Computed values

Formula  Symmetry  Case  Method  Remark  Magnetic moment [μB per atom]
WMoVSe6  Cm  -  DFT-LDA  -  0.00
(110) Co4Ni3 surface  Immm  6.0 Å film  DFT (PBEsol)  -  1.28
MnAuO3  P21/m  -  HSE06 hybrid DFT  not the ground state  0.80
Mo2VSe6  Cm  sheet, 2 layers  r2SCAN+rVV10  -  0.10
FeCr2Se4  C2/m  -  DFT-LDA  -  0.83
Ta2S3  -  (110) film, about 11 Å thick, with Mo for the outermost Ta  v2-sregTM  -  0.04
ZnMoF6  C2/m  free-standing 2D crystal, 1 layer  HLE17  -  0.25
Hf3VS2Se6  Cm  free-standing 2D crystal, 1 layer  DFT-LDA  -  0.09
HoOH  F-43m  (110) surface, 5.5 Å film  DFT (PBEsol)  -  1.33
TiIrCoSi  F-43m  -  DFT-LDA  not the ground state  0.47
TiMn2Co6As6  R-3  -  r2SCAN meta-GGA  -  0.68
(110) FeRhPdZn surface  F-43m  4.2 Å film  r2SCAN+rVV10  -  1.06